Crystal & Symmetry & Case & Theory & Remark & Result \\
\hline
ZrAuZn & P6$_3$/mmc, No. 194 & - & r²SCAN & - & modulus of the gold nuclear quadrupole coupling e²Qq/h 370 MHz; highest Au NQR frequency 185 MHz \\
Sc$_2$TeS$_2$ & Immm, No. 71 & - & r2SCAN+rVV10 & - & volume V at room temperature 25.06 A^3/atom; mass density at room temperature 3.73 g/cm³; bulk modulus without zero-point or thermal effects 54 GPa; bulk modulus B at 0 K 54 GPa; bulk modulus B at room temperature 53 GPa; isobaric heat capacity at room temperature 115.0 J/(mol K) \\
Sr$_2$GaGeN & P2$_1$/m, No. 11 & Gd on the Sr site, crystallographic site 2e at (0.2, 0.25, 0.97), synthesis conditions most favoring the defect & r2SCAN with HSE06 band edges & further charges may be stable & defect formation energy E^f for a mid-gap Fermi level 0.65 eV \\
Y$_2$CoPt$_3$Si$_4$ & P$\bar{4}$m2, No. 115 & - & r2SCAN+SOC & - & magnetocrystalline anisotropy coefficient 1.02 MJ/m³; magnetic anisotropy energy (MAE) 1.1 meV per magnetic atom \\
Cs3BAs2 & C2/c & - & r2SCAN+SOC & - & thermopower of the undoped material at 900 K assuming DOS-proportional scattering -1100 uV/K \\
YAuO$_3$ & P2$_1$/m, No. 11 & 197Au Mössbauer parameters & r²SCAN & - & QS(Au) -2.02 mm/s; principal component of the electric field gradient at the gold site -17.5 ×10²¹ V/m²; asymmetry parameter of the electric field gradient at Au 0.74 \\
Rb2Cu3Br8 & P-1 & - & HSE & - & calculated direct gap E$_g$^dir 2.08 eV \\
Ti$_2$CrCo & P4/mmm, No. 123 & - & r2SCAN+SOC & - & magnetocrystalline anisotropy coefficient 0.012 MJ/m³; magnetic anisotropy energy (MAE) 0.0020 meV per magnetic atom \\